First-principles data

a free-standing (111) film of 5 cation layers cut from monoclinic (P21/c) ZrO2, with 1 HF taken up on each face per 49 Å² cell by r2SCAN+rVV10 (remark: not checked against measurements) → surface stress along the cell's 7.33 Å edge (positive if tensile) 4.08 N/m, surface stress perpendicular to the cell's 7.33 Å edge (positive if tensile) 1.12 N/m, magnitude of the shear surface stress along the cell's 7.33 Å edge 0.80 N/m